* CdThI$_{6}$ [P-31m, No. 162]: r2SCAN+rVV10 Cd 4d orbital occupancy per atom 10, centre of gravity of the occupied Cd 4d states with respect to the top of the valence band -7.94 eV, Th 6d orbital occupancy per atom 2.3, Th 5f orbital occupancy per atom 0.7, centre of gravity of the occupied Th 5f states with respect to the top of the valence band -0.96 eV, I 5p orbital occupancy per atom 5.3
* Na$_{5}$InI$_{6}$ [C2/m, No. 12]: r2SCAN+rVV10 In 5s orbital occupancy per atom 2.0, centre of gravity of the occupied In 5s states with respect to the top of the valence band -2.65 eV, In 5p orbital occupancy per atom 1.1, I 5p orbital occupancy per atom 5.6, centre of gravity of the occupied I 5p states with respect to the top of the valence band -2.19 eV
* Cr$_{9}$Ru$_{4}$ [R-3m, No. 166]: DFT (r2SCAN) Cr 3d orbital occupancy per atom 5.1, centroid of the occupied Cr 3d PDOS (E$_{F}$ = 0) -2.31 eV, Ru 4d orbital occupancy per atom 7.2, centroid of the occupied Ru 4d PDOS (E$_{F}$ = 0) -3.03 eV
* C8H4ClF3N4 [P212121]: r2SCAN+rVV10 C 2p orbital occupancy per atom 2.4, centre of gravity of the occupied C 2p states with respect to the top of the valence band -5.18 eV, H 1s orbital occupancy per atom 0.7, centre of gravity of the occupied H 1s states with respect to the top of the valence band -5.94 eV, N 2p orbital occupancy per atom 3.4, centre of gravity of the occupied N 2p states with respect to the top of the valence band -3.83 eV
* RuRhAlSi [F-43m, No. 216]: DFT (r2SCAN) Ru 4d orbital occupancy per atom 7.7, centroid of the occupied Ru 4d PDOS (E$_{F}$ = 0) -3.54 eV, Rh 4d orbital occupancy per atom 8.4, centroid of the occupied Rh 4d PDOS (E$_{F}$ = 0) -4.26 eV, Al 3p orbital occupancy per atom 2.0, centroid of the occupied Al 3p PDOS (E$_{F}$ = 0) -5.58 eV
* Y2Pt3CuGe4 [P-4m2]: DFT (r2SCAN) Y 4d orbital occupancy per atom 2.1, centroid of the occupied Y 4d PDOS (E$_{F}$ = 0) -2.65 eV, Pt 5d orbital occupancy per atom 9.0, centroid of the occupied Pt 5d PDOS (E$_{F}$ = 0) -4.14 eV, Cu 3d orbital occupancy per atom 9.7, centroid of the occupied Cu 3d PDOS (E$_{F}$ = 0) -3.25 eV
* NbV$_{2}$Pt$_{9}$ [P4/mmm, No. 123]: DFT (r2SCAN) Nb 4d orbital occupancy per atom 4.1, centroid of the occupied Nb 4d PDOS (E$_{F}$ = 0) -4.13 eV, V 3d orbital occupancy per atom 3.7, centroid of the occupied V 3d PDOS (E$_{F}$ = 0) -2.09 eV, Pt 5d orbital occupancy per atom 8.9, centroid of the occupied Pt 5d PDOS (E$_{F}$ = 0) -3.94 eV
* FePtSbO$_{6}$ [P-31c, No. 163]: r2SCAN+U Fe 3d orbital occupancy per atom 5.6, centre of gravity of the occupied Fe 3d states with respect to the top of the valence band -6.62 eV, Pt 5d orbital occupancy per atom 7.6, centre of gravity of the occupied Pt 5d states with respect to the top of the valence band -3.84 eV, Sb 5s orbital occupancy per atom 0.7, centre of gravity of the occupied Sb 5s states with respect to the top of the valence band -8.56 eV
* Na$_{2}$CaVO(PO$_{4}$)$_{2}$ [Pnma, No. 62]: r2SCAN+U V 3d orbital occupancy per atom 3.0, centre of gravity of the occupied V 3d states with respect to the top of the valence band -3.10 eV, P 3p orbital occupancy per atom 1.0, centre of gravity of the occupied P 3p states with respect to the top of the valence band -5.89 eV, O 2p orbital occupancy per atom 5.1, centre of gravity of the occupied O 2p states with respect to the top of the valence band -3.60 eV
* Pd2Pt6B [Fm-3m]: DFT (r2SCAN) Pd 4d orbital occupancy per atom 9.2, centroid of the occupied Pd 4d PDOS (E$_{F}$ = 0) -2.36 eV, Pt 5d orbital occupancy per atom 8.9, centroid of the occupied Pt 5d PDOS (E$_{F}$ = 0) -3.23 eV, B 2p orbital occupancy per atom 2.5, centroid of the occupied B 2p PDOS (E$_{F}$ = 0) -5.98 eV
* MgNiAl$_{3}$ [Pnma, No. 62]: DFT (r2SCAN) Ni 3d orbital occupancy per atom 9.0, centroid of the occupied Ni 3d PDOS (E$_{F}$ = 0) -2.57 eV, Al 3p orbital occupancy per atom 2.5, centroid of the occupied Al 3p PDOS (E$_{F}$ = 0) -3.71 eV
* CaHf$_{3}$N$_{4}$ [P6$_{3}$/mmc, No. 194]: DFT (r2SCAN) Hf 5d orbital occupancy per atom 2.3, centroid of the occupied Hf 5d PDOS (E$_{F}$ = 0) -4.81 eV, N 2p orbital occupancy per atom 4.3, centroid of the occupied N 2p PDOS (E$_{F}$ = 0) -5.01 eV
* Y2SeBr2 [R-3m]: r2SCAN+rVV10 Y 4d orbital occupancy per atom 2.1, centroid of the occupied Y 4d PDOS (E$_{F}$ = 0) -3.77 eV, Se 4p orbital occupancy per atom 4.5, centroid of the occupied Se 4p PDOS (E$_{F}$ = 0) -5.64 eV, Br 4p orbital occupancy per atom 5.3, centroid of the occupied Br 4p PDOS (E$_{F}$ = 0) -5.48 eV
* Pd$_{8}$In$_{2}$S [P4/mmm, No. 123]: DFT (r2SCAN) S 3p orbital occupancy per atom 4.4, centroid of the occupied S 3p PDOS (E$_{F}$ = 0) -6.01 eV
* Li2HgGeO4 [I-42m]: DFT (r2SCAN) O 2p orbital occupancy per atom 5.1, centre of gravity of the occupied O 2p states with respect to the top of the valence band -2.26 eV
* Sr3LuIrO6 [R-3c]: DFT (r2SCAN) O 2p orbital occupancy per atom 5.1, centre of gravity of the occupied O 2p states with respect to the top of the valence band -3.66 eV
* C10H10N12NiO2 [P21/c]: r2SCAN+rVV10 N 2p orbital occupancy per atom 3.3, centre of gravity of the occupied N 2p states with respect to the top of the valence band -4.38 eV, H 1s orbital occupancy per atom 0.5, centre of gravity of the occupied H 1s states with respect to the top of the valence band -6.60 eV
* LiAcPt$_{2}$Si$_{2}$ [P-3m1, No. 164]: DFT (r2SCAN) Ac 6d orbital occupancy per atom 2.2, centroid of the occupied Ac 6d PDOS (E$_{F}$ = 0) -2.82 eV, Ac 5f orbital occupancy per atom 0.4, centroid of the occupied Ac 5f PDOS (E$_{F}$ = 0) -3.03 eV, Pt 5d orbital occupancy per atom 9.0, centroid of the occupied Pt 5d PDOS (E$_{F}$ = 0) -4.15 eV
* Ti$_{6}$PdBi$_{2}$ [P-62m, No. 189]: DFT (r2SCAN) Bi 6p orbital occupancy per atom 3.8, centroid of the occupied Bi 6p PDOS (E$_{F}$ = 0) -3.83 eV
* Cu$_{12}$Sb$_{3}$AsS$_{16}$ [Amm2, No. 38]: DFT (r2SCAN) Cu 3d orbital occupancy per atom 9.7, centroid of the occupied Cu 3d PDOS (E$_{F}$ = 0) -2.32 eV, Sb 5s orbital occupancy per atom 1.5, centroid of the occupied Sb 5s PDOS (E$_{F}$ = 0) -11.08 eV, Sb 5p orbital occupancy per atom 2.5, As 4s orbital occupancy per atom 1.6
* LiMnO(PO$_{4}$) [P-1, No. 2]: r2SCAN+U Mn 3d orbital occupancy per atom 4.8, centre of gravity of the occupied Mn 3d states with respect to the top of the valence band -4.19 eV, P 3p orbital occupancy per atom 1.0, centre of gravity of the occupied P 3p states with respect to the top of the valence band -6.06 eV, O 2p orbital occupancy per atom 5.0, centre of gravity of the occupied O 2p states with respect to the top of the valence band -3.46 eV
* Ba$_{2}$CaAg [P4mm, No. 99]: DFT (r2SCAN) Ba 5p orbital occupancy per atom 6.0, centroid of the occupied Ba 5p PDOS (E$_{F}$ = 0) -14.62 eV, Ag 4d orbital occupancy per atom 9.9, centroid of the occupied Ag 4d PDOS (E$_{F}$ = 0) -4.88 eV
* paulmooreite (Pb$_{2}$As$_{2}$O$_{5}$): DFT (r2SCAN) Pb 6s orbital occupancy per atom 1.8, centre of gravity of the occupied Pb 6s states with respect to the top of the valence band -5.74 eV, Pb 6p orbital occupancy per atom 1.0, centre of gravity of the occupied Pb 6p states with respect to the top of the valence band -3.07 eV, As 4s orbital occupancy per atom 1.3, centre of gravity of the occupied As 4s states with respect to the top of the valence band -7.30 eV
* CdSbAsO6 [P-31c]: DFT (r2SCAN) Cd 4d orbital occupancy per atom 9.9, centre of gravity of the occupied Cd 4d states with respect to the top of the valence band -5.56 eV, Sb 5s orbital occupancy per atom 0.7, centre of gravity of the occupied Sb 5s states with respect to the top of the valence band -7.77 eV, Sb 5p orbital occupancy per atom 1.1, centre of gravity of the occupied Sb 5p states with respect to the top of the valence band -4.29 eV
* Ba3Tm4O9 [R32]: DFT (r2SCAN) Ba 5p orbital occupancy per atom 5.9, centre of gravity of the occupied Ba 5p states with respect to the top of the valence band -10.95 eV, Tm 5d orbital occupancy per atom 1.3, centre of gravity of the occupied Tm 5d states with respect to the top of the valence band -1.95 eV, O 2p orbital occupancy per atom 5.1, centre of gravity of the occupied O 2p states with respect to the top of the valence band -1.29 eV
* Y4ZnAl12 [Im-3m]: DFT (r2SCAN) Y 4d orbital occupancy per atom 2.5, centroid of the occupied Y 4d PDOS (E$_{F}$ = 0) -2.49 eV, Zn 3d orbital occupancy per atom 9.9, centroid of the occupied Zn 3d PDOS (E$_{F}$ = 0) -8.20 eV, Al 3p orbital occupancy per atom 2.2, centroid of the occupied Al 3p PDOS (E$_{F}$ = 0) -3.48 eV
* NaLi$_{4}$F$_{6}$ [Cmcm, No. 63]: DFT (r2SCAN) F 2p orbital occupancy per atom 5.7, centroid of the occupied F 2p PDOS (E$_{F}$ = 0) -1.26 eV
* YScAl$_{3}$Si$_{2}$ [Cm, No. 8]: DFT (r2SCAN) Si 3p orbital occupancy per atom 3.0, centroid of the occupied Si 3p PDOS (E$_{F}$ = 0) -3.70 eV
* NbON [C2/m, No. 12]: DFT (r2SCAN) Nb 4d orbital occupancy per atom 2.6, centre of gravity of the occupied Nb 4d states with respect to the top of the valence band -4.09 eV, O 2p orbital occupancy per atom 4.8, centre of gravity of the occupied O 2p states with respect to the top of the valence band -3.55 eV, N 2p orbital occupancy per atom 4.1, centre of gravity of the occupied N 2p states with respect to the top of the valence band -2.52 eV
* V2Ni3Ru [Cmmm]: DFT (r2SCAN) V 3d orbital occupancy per atom 3.9, centroid of the occupied V 3d PDOS (E$_{F}$ = 0) -2.40 eV, Ni 3d orbital occupancy per atom 8.8, centroid of the occupied Ni 3d PDOS (E$_{F}$ = 0) -2.39 eV, Ru 4d orbital occupancy per atom 7.4, centroid of the occupied Ru 4d PDOS (E$_{F}$ = 0) -3.35 eV
* I<sub>6</sub>Li<sub>2</sub>Pd [P-31m, #162]: r2SCAN+rVV10 Pd 4d orbital occupancy per atom 8.9, centre of gravity of the occupied Pd 4d states with respect to the top of the valence band -3.58 eV, I 5p orbital occupancy per atom 5.3, centre of gravity of the occupied I 5p states with respect to the top of the valence band -1.66 eV
* Ti$_{8}$FeGa$_{2}$ [Immm, No. 71]: DFT (r2SCAN) Ti 3d orbital occupancy per atom 2.9, centroid of the occupied Ti 3d PDOS (E$_{F}$ = 0) -1.47 eV, Fe 3d orbital occupancy per atom 6.9, centroid of the occupied Fe 3d PDOS (E$_{F}$ = 0) -2.36 eV, Ga 4s orbital occupancy per atom 1.2, centroid of the occupied Ga 4s PDOS (E$_{F}$ = 0) -6.94 eV